DFT results

Calculations on a wurtzite Al0.67Sc0.33N(0001) film sandwiched between Ti-terminated TiN(111) electrodes under short-circuit conditions (8 cation planes thick, ordered alloy with zigzag chains of the rarer cation, rock-salt TiN strained to fit the film, abrupt single-domain model, polarized from bottom to top, with one added N atom in the layer of cation plane 5 from the bottom, one per 55 Å², neutral cell, planes counted from the interface that the polarization points away from) with r2SCAN+rVV10 (remark: not checked against measurements; the electrode is strained by up to 5.6%) yield a local density of states at the Fermi energy in cation plane 1 of 0.076 per eV per cation, a local density of states at the Fermi energy in cation plane 2 of 0.0064 per eV per cation, a local density of states at the Fermi energy in cation plane 3 of 0.00079 per eV per cation, a local density of states at the Fermi energy in cation plane 4 of 0.00017 per eV per cation, a local density of states at the Fermi energy in cation plane 5 of 0.00044 per eV per cation and a local density of states at the Fermi energy in cation plane 6 of 0.0013 per eV per cation.